DFT results

compound, space group, case, method, remark, result
4H-Ge, P63/mmc, "In substituting for Ge (site 1 of 2), 12.5% In", PBE, doubtful, net spin moment of the cell 0.198 μB; largest spin moment on one atom 0.143 μB
CsYO2, P63/mmc, "neutral Li interstitial, 32-atom cell, from the pure elements", MACE-MPA-0 (machine-learned potential), -, formation energy 0.42 eV
(010) marcasite-type NiSb2 surface, -, d_slab = 12.7 Å, PBE, -, mean distance to the nearest neighbour 2.527 Å; distance between the film's outermost nuclei 11.41 Å; shortest distance between two atoms 2.488 Å
ordered Hf0.5Zr3.5C3N, C2/m, -, r2SCAN, -, formation energy -1.36 eV/atom
ZrSiC2, P63mc, -, PBEsol, -, lattice constant a 3.286 Å; lattice constant c 11.23 Å; density 4.531 g/cm³; mean distance to the nearest neighbour 1.971 Å; shortest distance between two atoms 1.898 Å
manganese nickel phosphide (MnNiP), Pnma, "(010) surface, d_slab = 3.4 Å", LDA, -, magnetic moment 0.98 μB/atom
(001) BaSeS3 surface, P21/m, d_slab = 20.4 Å, RPBE, -, ionization potential 4.84 eV
(100) ordered Ga0.5Al0.5N surface, Pmn21, d_slab = 4.7 Å, PBE+D3(BJ), -, electron affinity 3.80 eV